| Crystal | Space group | Case | Theory | Net magnetic moment [μB/atom] |
|---|---|---|---|---|
| ScFeC2 | No. 38 | +1.6% (001) biaxial strain | r2SCAN | 0.40 |
| Mn2CrSiS6 | No. 146 | in the Mn2CrGeS6 lattice | PBEsol | 0.60 |
| CdCr2GeO6 | R3 | - | WC | 0.60 |
| Ba2MnZnO2SeS | No. 156 | FM spin arrangement | PBEsol | 0.62 |